Simulation summary

Task: estimate the PET-OMat-S (machine-learned potential) result for Rh2CuAl4 [I4/mmm].
Answer: minimum optical phonon frequency ω_min at the Γ point (imaginary modes negative) 97.75 cm-1

Task: estimate the PBEsol+DMFT result for MnPdPtO6 [P312].
Answer: largest paramagnetic-state d-shell local moment at long times 2.977 μ_B and maximum instantaneous local moment of a d shell 3.165 μ_B

Q: What does DFT-PBEsol give for SrPtZnAs2 [I-4m2]?
A: The ΔHf is -0.6 eV per atom.

Task: estimate the DFT-PBEsol result for Co3Ni3Al5Ge [Cmm2].
Answer: V/N 12 A^3/atom

Task: estimate the PET-OMat-S (machine-learned potential) result for KFeO3 [Pm-3m].
Answer: bulk modulus B 89 GPa

Q: What does DFT-r2SCAN give for BaCoZnAl [R3m] (+4.5% biaxial strain parallel to (11-20))?
A: The electronic density of states near the Fermi level (within about 0.2 eV) is 0.779 states/eV per atom, the average Fermi velocity is 3.256 10⁵ m/s and the mean biaxial stress (tension positive) is 4.060 GPa.

Task: estimate the HISS result for NiSi (nickel monosilicide) [C2/m] (keeping the NiGe lattice).
Answer: electronic density of states near the Fermi level (within about 0.2 eV) 0.216 states/eV per atom

Task: estimate the DFT-PBEsol result for Ba5Ga [P4/mmm] (remark: without LO-TO splitting).
Answer: highest-frequency Γ mode without LO–TO splitting 115 cm-1

Q: What does B1WC give for BaAsP2 [P-1]?
A: The calculated lowest direct bandgap is 1.596 eV.

Task: estimate the vdW-DF-cx result for TaTi5Pt2 [P-4m2].
Answer: electronic density of states near the Fermi level (within about 0.2 eV) 0.983 states/eV per atom

Task: estimate the LAK result for zinc aluminate spinel (+1% uniaxial strain parallel to [110]).
Answer: effective mass of electrons 0.37 m₀

Q: What does AM05 give for Ba2PtFeZn6 [Fm-3m] (remark: doubtful: it includes the strain energy of another functional's geometry)?
A: The ΔHf is -0.2 eV per atom.

Task: estimate the mBEEF result for Ba2Au4Zn3Ga [P-4m2] (+4.5% biaxial strain parallel to (001)).
Answer: electronic density of states near the Fermi level (within about 0.2 eV) 0.337 states/eV per atom

Task: estimate the HSE06+D3 result for C6H6In2F2O4 [P-1] (under an applied pressure of 0.5 GPa).
Answer: calculated lowest direct bandgap 4.414 eV

Task: estimate the PET-OMat-S (machine-learned potential) result for CsTiSe2 [C2/c] (-3% biaxial strain in the (100) plane).
Answer: V/N 36 A^3/atom

Q: What does PET-OMat-S (machine-learned potential) give for In2Au4SbAs [I4/mmm]?
A: The bulk modulus B is 68 GPa.